Computed values

ilmenite-type zinc metatitanate(0001) (space group R-3)
functional: the study of adsorption in HSE06+D4 (starting from r2SCAN's structures)
adsorption energy of H2O by HSE06+D4: -0.79 eV
adsorption energy of NH3 by HSE06+D4: -0.93 eV
adsorption energy of H2O less that of NH3 by HSE06+D4: 0.14 eV

N2 Ti3 (space group Immm)
functional: r2SCAN+rVV10
bulk modulus: 219 GPa

calcium zirconium borate (CaZr(BO₃)₂) (space group R-3)
functional: DFT (r2SCAN)
volume: 11.3 Å³/atom

As1 S6 Sb3 (space group Pmc2₁), Sn replacing As
functional: the study of a defect (r2SCAN+rVV10, against HSE06's band edges, with one trapped carrier's self-interaction removed)
defect's formation energy in mid-gap, under the growth that favours it: 0.31 eV

Bi1 Sb3 Se6 (space group P2₁/m)
functional: r2SCAN+rVV10
volume: 27.9 Å³/atom

Ag2 S1 Se3 Si1 Zn1(010) (space group Cm)
functional: DFT (r2SCAN)
adsorption energy of H2O by r2SCAN: -0.96 eV

Pd2SnAs (space group P21/c), (100) surface
functional: PET-MAD, on structures that it relaxed and DFT didn't
remark: on (100), next to As
barrier to splitting gaseous H2 by a learned potential, which relaxed the structures: 0.74 eV
transition-state energy for splitting H2 by a learned potential, which relaxed the structures: 0.74 eV
energy of H2's fragments side by side by a learned potential, which relaxed the structures: 0.11 eV

Ba2YAg5S6 (space group C2/m), (001) surface
functional: DFT (r2SCAN)
remark: may be polar
surface energy: 0.62 J/m2